First-principles data

Compound & Symmetry & System & Method & Remark & Result \\
\hline
C2H6 adsorbed at the bare (100) facet of TiN & - & undissociated, 0.86 molecules/nm² & rev-vdW-DF2 & the same calculation in r2SCAN+rVV10 missed its lab check & adsorption energy (negative if bound) -0.26 eV \\
α-Si3N4 & P31c & Rh_{Si} defect, 6c Wyckoff site, 4 N neighbors, mean distance 1.74 Å & DD-RSH-CAM & less sure for a partly filled d or f shell & transition level above valence band (+1/0) 1.96 eV; transition level below conduction band (+1/0) 5.29 eV; transition level above valence band (0/-1) 3.01 eV; transition level below conduction band (0/-1) 4.24 eV; transition level above valence band (-1/-2) 4.23 eV; transition level below conduction band (-1/-2) 3.02 eV \\
decomposition of adsorbed MoO2(C2H4)F to adsorbed MoO2F and adsorbed C2H4 on the Mo(110) surface & - & - & harmonic transition-state theory on optB88-vdW//rev-vdW-DF2 & the same calculation in rev-vdW-DF2 missed its lab check on barriers & log10 of the forward rate constant in s⁻¹ (200 °C) 8.1; log10 of the forward rate constant in s⁻¹ (300 °C) 9.1; log10 of the forward rate constant in s⁻¹ (400 °C) 9.7; log10 of the backward rate constant in s⁻¹ (300 °C, per site at unit coverages) 6.0 \\
the gas-phase reaction Al(CH3CH(CH2)CH3)2(CH3O) → Al(CH3CH(CH2)CH3)(CH3O) + CH3CH(CH2)CH3 & - & - & CCSD(T)//PBE0-D3(BJ) & not checked against measurements & reaction enthalpy at 298 K 327.0 kJ/mol \\
gas-phase reaction LaCp2Br → LaCp2 + Br & - & - & ωB97M(2)//PBE0-D3(BJ) & not checked against measurements & bond dissociation enthalpy at 298 K 465.1 kJ/mol \\
2H-WSe2 & P63/mmc & N on Se's site next to O on Se's site, 2H polytype, at the measured lattice, charge -1 & DFT-r2SCAN & such values missed their lab check, which had only other elements & initial-state W 4f binding-energy shift from the perfect crystal (mean over 3 atoms 1.7 Å from the defect's centre) -0.14 eV; initial-state Se 3d binding-energy shift from the perfect crystal (mean over 12 atoms 3.6 Å from the defect's centre) -0.41 eV \\
Pt & Fm-3m & suspended (100)-oriented film, 2.94 nm in thickness,, number of atomic layers N = 15 & DFT-PBEsol & not checked against measurements & excess energy over the bulk crystal (0 K) 0.143 eV/atom; excess energy per nominal surface area (0 K) 2.24 J/m² \\
ZnO with 16.7% cation-site Mg doping in the layered-hexagonal (h-BN-type) phase, layers held planar & - & in-plane lattice fixed to that of wurtzite (0001) at +2% biaxial strain, one Zn40Mg8O48 special quasirandom structure & HSE06 on r2SCAN+rVV10 geometries & this method missed its lab check & computed band gap (counting any defect levels) 3.30 eV \\
full-Heusler ScPd2Sn & - & after r2SCAN structural relaxation & DFT-HSE06 & - & product ρλ of resistivity and mean free path (constant mean free path) 13.7 ×10⁻¹⁶ Ω m² \\
the gas-phase ligand exchange TaCl5 + SiH2Cl2 → TaHCl4 + SiHCl3 & - & - & transition-state theory with Eckart tunneling on ωB97M-V//ωB97X-D3(BJ) & not checked against measurements & log10 of the rate constant in cm³ molecule⁻¹ s⁻¹ (100 °C, high-pressure limit) -24.9; log10 of the rate constant in cm³ molecule⁻¹ s⁻¹ (200 °C, high-pressure limit) -22.8; log10 of the rate constant in cm³ molecule⁻¹ s⁻¹ (300 °C, high-pressure limit) -21.4; log10 of the rate constant in cm³ molecule⁻¹ s⁻¹ (400 °C, high-pressure limit) -20.4 \\
BCl3 on an otherwise clean Cu(100) surface & - & undissociated, 0.99 molecules/nm² & rev-vdW-DF2 & the same calculation in r2SCAN+rVV10 missed its lab check & adsorption energy (negative if bound) -0.65 eV \\
gaseous SFBr & - & name: bromofluorosulfur & binary-encounter-Bethe (BEB) theory on Hartree-Fock orbitals with an ωB97M-V threshold & not checked against measurements & total electron-impact ionization cross section at 70 eV 7.77 Å²; total electron-impact ionization cross section at 100 eV 7.56 Å²; total electron-impact ionization cross section at 200 eV 6.01 Å²; total electron-impact ionization cross section at 500 eV 3.54 Å²; total electron-impact ionization cross section at 1000 eV 2.15 Å² \\
clean strained Si(001)-(2×1), ε∥ = +1.5% & - & reaction Al (second layer) + Si (top layer) → Al (top layer) + Si (second layer) (direct exchange between the top two layers; the two bonded atoms swap places directly, with no adatom or vacancy to help), cell cross-section 2.44 nm² parallel to the surface & RPBE//r2SCAN+rVV10 & not checked against measurements; a bare dimer is flat rather than buckled in some state; on this stretched face a flat dimer may be lower & activation barrier 1.40 eV; reverse barrier 1.76 eV \\
third transition state in the aqueous cleavage of the Si-N bond of Si(OH)F2-NHSiH3 (a cluster model of silicon nitride) by F⁻ & - & 3 further explicit waters, etchant at 1 mol/L, associative path; at this point: Si-F forms & B3LYP-D4/C-PCM & - & Si-N distance (bond to the leaving group) 1.979 Å; magnitude of the imaginary frequency 146 cm-1; Si-F distance (forming bond) 2.488 Å; angle between the forming bond and the bond to the leaving group 88 degrees \\
samarium-doped ZrO2 in the polar Pca2_1 phase, Sm on 12.5% of cation sites with compensating V_O on 3.12% of O sites & - & fully relaxed (zero stress), one Zr28Sm4O62 SQS realization, single ferroelectric domain, Voigt axes 1 ∥ long lattice vector and 3 ∥ P counted from fluorite & DFT-r2SCAN & not checked against measurements; a more distorted form of the stress-free polar phase is lower & piezoelectric constant e33 -0.85 C/m²; piezoelectric constant e31 -0.47 C/m²; piezoelectric constant e32 -1.04 C/m²; piezoelectric constant e15 -0.02 C/m²; piezoelectric constant e24 0.83 C/m² \\
gaseous Ge(OH)(OtBu) & - & name: (tert-butoxo)(hydroxo)germanium & ωB97X-D3(BJ) & - & Hirshfeld charge on the Ge atom 0.37 e; Hirshfeld charge on the hydroxo ligand -0.19 e; Hirshfeld charge on the tert-butoxo ligand -0.18 e \\
O-site F dopant in amorphous InGaZnO (In/Ga/Zn = 1/4/1) & - & site: O, original bonds: O–Ga 1.81 Å, O–Ga 1.93 Å, O–Ga 1.94 Å & HSE06 (relaxed in HSE06) & a learned potential made the glass; not checked against measurements; one site in one model; the ion has left its site, so it's more like an interstitial near a neutral vacancy & transition level below conduction band (+1/-1) -0.46 eV \\
amorphous In-Ga-Zn oxide (In:Ga:Zn = 10:1:1) & - & Zn atom (bonded to 5 O; 2.29 Å from the defect) at interstitial H (charge -1; as a hydroxyl; nearest metals Zn at 2.3 Å, Ga at 2.4 Å, In at 2.6 Å, In at 2.6 Å and In at 2.9 Å) & DFT-r2SCAN & such values missed their lab check; a learned potential made the glass; it may ionize in a larger cell; metals trap two of the electrons, and in HSE06 such forms are almost never as stable as charge +1; includes a lasting rearrangement of the glass & quadrupole coupling C_Q of ⁶⁷Zn -28.4 MHz; field-gradient asymmetry η 0.56 \\
loss of one H from AlH2(N(CH3)3)* to form AlH(N(CH3)3)* and H* on mixed Al/Ni-terminated NiAl(110) & - & - & harmonic transition-state theory on optB88-vdW//rev-vdW-DF2 & the same calculation in rev-vdW-DF2 missed its lab check on barriers & log10 of the forward rate constant in s⁻¹ (200 °C) 11.6; log10 of the forward rate constant in s⁻¹ (300 °C) 11.9; log10 of the forward rate constant in s⁻¹ (400 °C) 12.1; log10 of the backward rate constant in s⁻¹ (300 °C, per site at unit coverages) 11.6 \\
clean MgO(100) & - & reaction Mg* + WCl6(g) → [1 W in Mg's place, with 4 Cl adsorbed]* + MgCl2(g) at a top Mg atom (originally bonded to 5 O), simulation cell with a 1.41 nm² cross-section parallel to the surface & HSE06-D3(BJ)//r2SCAN+rVV10 & not checked against measurements & reaction energy of the conversion -2.49 eV \\
t-phase ZrO2 (space group P42/nmc) with 6.25 cation% Sc and 6.25 cation% Ta & - & 0 GPa, Zr28Sc2Ta2O64 quasirandom supercell, single configuration & r2SCAN+rVV10 & not checked against measurements & mean optical permittivity 5.11 \\
am-SiO2 with a surface OH concentration of 4.1 per nm² & - & N atom (in NH2; bonded to 2 H, and to O of the surface; accepting an H bond from O) of reacted NH (turned into NH2 (with H from the slab, on O)), 0.69 nm⁻² coverage & r2SCAN+rVV10 & one small patch, and a learned potential made the glass; the surface is metastable, as it has a lower form; other products may be lower & bond length N-H 1.02 Å; bond length N-O (to the surface) 1.46 Å; hydrogen-bond length from H to its acceptor (accepted from O) 2.23 Å; height above the adsorbate-free surface's top heavy atom 0.1 Å \\
OH/H-terminated Si(100)-(2×1) (one of each per dimer, all OH on the same side of the dimer row) & - & reaction O-[C3H9Si]* + Ru(EtCp)2 → O-Ru(EtCp)* + [C3H9Si]EtCp (Ru(EtCp)2 = bis(ethylcyclopentadienyl)ruthenium) at a full inhibitor layer of (dimethylamino)trimethylsilane (bound by SiMe3(NMe2) + H* → SiC3H9* + C2H7N; 3.4 per nm²), cell footprint 1.18 nm², gas pressure set to 10 Pa & transition-state theory on r2SCAN+rVV10 & not checked against measurements; crowded by its periodic images; from a constrained structure, not a true saddle; with estimated vibrations & Arrhenius activation energy of the reaction from the adsorbed state (250 °C) 6.83 eV; log10 of the prefactor of the reaction from the adsorbed state in s⁻¹ (250 °C) 11.1; log10 of the rate constant of the reaction from the adsorbed state in s⁻¹ (250 °C) -54.7 \\
LuSi & Cmcm & V_{Lu} defect & r2SCAN + dilute-defect thermodynamics & this method missed its lab check on diffusion in compounds & effective (Arrhenius) formation energy at 300 °C (stoichiometric crystal) 2.11 eV; effective (Arrhenius) formation energy at 300 °C (0.2 at.% excess Lu) 4.22 eV; effective (Arrhenius) formation energy at 300 °C (0.2 at.% excess Si) 0.66 eV \\
hexagonal La2O3 & P-3m1 & V_{La} defect, charge -3, atom: O with 3 La at 2.29 to 2.32 Å, 2.5 Å from the defect & DFT-r2SCAN & - & Bader charge of O (ground state) -1.33 e; change in the Bader charge of O (from the perfect crystal) 0.03 e \\
first transition state in the aqueous cleavage of the Si-N bond of Si(NHSiH3)3-NH2 (a cluster model of silicon nitride) by F⁻ & - & 3 further explicit waters, etchant at 1 mol/L, associative path; at this point: Si-F forms & B3LYP-D4/C-PCM & - & Si-N distance (bond to the leaving group) 1.756 Å; magnitude of the imaginary frequency 116 cm-1; Si-F distance (forming bond) 2.239 Å; angle between the forming bond and the bond to the leaving group 81 degrees \\
nitrogen incorporated in place of oxygen in a low-density amorphous InGaZnO4 network (mass density 5.24 g/cm³) & - & O site, originally CN = 4 with r(Zn–O) = 2.02, 2.04 Å and r(In–O) = 2.22, 2.23 Å & HSE06 (relaxed in HSE06) & a learned potential made the glass; not checked against measurements, and a related check on crystals missed; one site in one model; includes a lasting rearrangement of the glass & transition level below conduction band (+1/0) 0.95 eV; transition level above valence band (+1/-1) 1.60 eV; transition level above valence band (+1/0) 1.77 eV \\
the 180° domain wall on (10-10) in wurtzite CdSe & - & the zigzag inversion boundary IDB*, at -3% biaxial strain across the polar axis & HSE06 on r2SCAN+rVV10 geometries & not checked against measurements; small changes of the gap are unreliable & computed band gap (of a single domain, on the supercell's k-mesh) 1.46 eV; computed band gap (with the walls, on the supercell's k-mesh) 1.50 eV; valence band edge relative to a single domain's -0.01 eV; conduction band edge relative to a single domain's 0.04 eV \\
amorphous Ga2O3 & - & O atom (bonded to 3 Ga; 3.23 Å from the defect) at an O vacancy (charge 0; the missing O was bonded to 3 Ga; nearest metals Ga at 1.5 Å, Ga at 1.6 Å, Ga at 2.2 Å, Ga at 3.4 Å and Ga at 3.5 Å) & LAK on r2SCAN geometries & such values missed their lab check; a learned potential made the glass & quadrupole coupling C_Q of ¹⁷O 4.66 MHz \\
an extra La atom in amorphous LaAlO3 & - & charge +2, mean over cells' lowest sites & DFT-r2SCAN & a learned potential made the glass; charge or spin leaves the guest in some cells & Bader charge of La 2.07 e; net spin moment 1 μB \\
vacant O site near the boundary between non-crystalline SiO2 and non-crystalline InGaZnO4 (model 2) & - & 3.4 angstroms inside the InGaZnO4 (amorphous) from interface 2 & HISS & one site in one model; the glass itself may hold the carrier; includes a wider rearrangement of the stack; a lower structure may be missing; the same calculation in HSE06 missed its lab check & transition level above valence band of amorphous InGaZnO4 (+2/0) 2.86 eV \\
Al(OEt)3 adsorbed on hydroxylated α-Al2O3(0001), with 15.3 bridging OH per nm² & - & coverage 0.73 per nm², intact & RPBE-D3//r2SCAN+rVV10 & not checked against measurements; counts from the monomer, though the vapour can be largely dimers & adsorption energy (negative if bound) -2.62 eV \\